DFT results

With PBE, we obtain for the hexagonal C2 Ga1 V1(10$\bar{1}$0) surface (P6$_3$mc, no. 186) (8.6 Å thick layer) an ionization potential of 3.83 eV.
Calculations on a sheet of MgSn3O4 (Pmm2) (2 layers) with HSE06 (remark: doubtful) yield an E$_{vac}$ − E$_{CBM}$ of 3.48 eV.
Measurements on undoped MgO (rocksalt, Fm-3m) find a band gap of 7.5 eV (approximate value). With r2SCAN, we obtain for Cu$_\text{Mg}$ in rock-salt MgO (1 out of 16) a calculated largest gap near E$_F$ of 3.601 eV and a calculated gap between the highest occupied and lowest unoccupied levels of 0.000 eV.
Calculations on trigonal Ga4 S1 Te3 (P3m1, no. 156) (at a (0001) biaxial strain of -2%) with r2SCAN yield a calculated largest gap near E$_F$ of 0.810 eV and a calculated gap between the highest occupied and lowest unoccupied levels of 0.810 eV.
With revPBE, we obtain for Cu$_\text{Zn}$ in trigonal Cd3 Se2 Te2 Zn1 (P3m1, no. 156) (1 out of 4) (remark: doubtful: the moment doesn't fit the electron count, so bands are partly filled on this k-mesh) a calculated largest gap near E$_F$ of 0.462 eV and a calculated gap between the highest occupied and lowest unoccupied levels of 0.000 eV.
Calculations on the (111) surface of purple plague (AuAl2) (Fm-3m) (13.9 Å film) with r2SCAN yield an average distance from each atom to its closest neighbor of 2.576 Å, a film thickness (nucleus to nucleus) of 11.76 Å and a shortest interatomic contact of 2.549 Å.
With PBE, we obtain for the ferroelectric LiNbO$_3$(11$\bar{2}$0) surface (R3c, no. 161) (10.3 Å thick layer) (remark: doubtful: it includes the strain energy of another functional's geometry) a surface energy γ of 1.01 J m-2.
Calculations on the (001) surface of RbBSe3 (P21/c) (8.9 Å film) with HSE06@PBE yield a calculated E$_g$ of 2.68 eV.
When Sn3N4 (γ, spinel, Fd-3m) is measured, the Vickers hardness is 11 GPa. With PET-OMat-S (machine-learned potential), we obtain for β-Sn3N4 (P63/m) an elastic constant C$_{44}$ of 20.59 GPa, a Hill-averaged Poisson ratio of 0.375, a H$_V$ (empirical estimate) of 4.511 GPa, a longitudinal acoustic velocity (polycrystalline average) of 5.118 km s⁻¹, an isotropic aggregate V$_S$ of 2.288 km s⁻¹ and a θ$_D$ from elastic constants of 298.1 K.
With PBE, we obtain for a neutral O vacancy (site 4 of 4) in Li3Ti8O16 (P-4m2) (27-atom cell) a DOS within ~0.4 eV of E$_F$ of 0.362 states/eV per atom.
With PBE, we obtain for the (0001) surface of CuZn3 (P63/mmc) (8.6 Å film) a DOS within ~0.2 eV of E$_F$ of 0.266 states/eV per atom.
With PET-MAD-S 1.6 (machine-learned potential), we obtain for the tetragonal Au1 Sn3(110) surface (P4/mmm, no. 123) (6.3 Å thick layer) a surface energy γ of 0.45 J m-2.